DFT results

DFT-HSE06 predicts that Fe2TeSeS2 in Pm (+3% biaxial strain in the (100) plane) has a computed smallest direct gap of 0.664 eV. B3PW91 gives TiMg8Si3S16 in Pm a computed smallest direct gap of 3.705 eV. DFT-HSE06 gives CaAgTeF in P4/nmm a computed smallest direct gap of 2.162 eV. DFT-HSE06 predicts that strontium pyrotantalate (Sr2Ta2O7) in Cmc21 (+2% biaxial strain parallel to (001)) has a computed smallest direct gap of 4.289 eV. When unstrained Sr2Ta2O7 (Cmcm) is measured, the band gap is 4.6 eV (powder). HSE03 gives ordered In0.5Ga0.25Al0.25P in R3m (at the lattice parameters of In2GaAlAs4) a computed smallest direct gap of 1.026 eV. GFN1-xTB (tight binding) predicts that ordered Mo0.75W0.25S2 in Imm2 has a computed smallest direct gap of 1.354 eV. DFT-HSE06 predicts that AlTlAgNaS4 in I-4 (at the lattice parameters of CuAgTlAlS4) has a computed smallest direct gap of 2.638 eV and a hole mass (harmonic mean over directions) of 1.234 m_e. r²SCAN0 predicts that Bi2Sr4Se in I4/mmm has a computed smallest direct gap of 1.478 eV. DFT-HSE06 predicts that Y2SiCrO8 in I-4 (P = 2 GPa) has a computed smallest direct gap of 2.105 eV and a median energy of the optical transitions of 7.397 eV. PBEsol0 gives ordered Ba0.5Sr0.5SnBr6 in R-3m a computed smallest direct gap of 2.998 eV. MN15-L gives C4H10N2S4 in P21/c a computed smallest direct gap of 0.931 eV. TASK predicts that gallium sesquiselenide (Ga2Se3) in R-3 (remark: doubtful: the gap is so narrow that the bands may be crossed or inverted) has a computed smallest direct gap of 0.480 eV. Experiment gives Ga2Se3 (α, sphalerite, F-43m) a smallest direct gap of 2.1 eV. DFT-r2SCAN gives ordered In0.2Al0.8As0.8Sb0.2 in I-4m2 a computed smallest direct gap of 1.327 eV. PBEsol+SOC gives URbO3Cl in P21/m (+1% strain applied along the [100] axis) a computed smallest direct gap of 1.374 eV. HSE06+D3 predicts that ordered SbGaS0.5Se2.5 in Cm (-1.5% strain applied along the [001] axis) has a computed smallest direct gap of 1.065 eV, an energy relative to the unstrained cell of 1.169 meV/atom and a uniaxial stress, positive in tension of -0.934 GPa. DFT-PBEsol predicts that Na2CN2 in C2/m (+2% biaxial strain in the (001) plane, other dimensions held) has a computed smallest direct gap of 3.162 eV.